Simulation summary

We ran HSE06 on a carbon–scandium defect pair (C_O–Sc_Hf) in monoclinic HfO2 in P2_1/c, no. 14 (charge +2, spin 1/2, on the O site with 3 Hf at a mean 2.08 Å, about C1 symmetry, nucleus: Hf with 6 O at 2.03 to 2.29 Å and 1 C at 2.44 Å, 2.44 Å from the atom with the most spin) (remark: the isotropic part lacks core polarization) and found that its Hf-177 isotropic HFCC is 63.4 MHz and its ¹⁷⁷Hf anisotropic hyperfine parameter b (A∥ = a + 2b) is 6.51 MHz.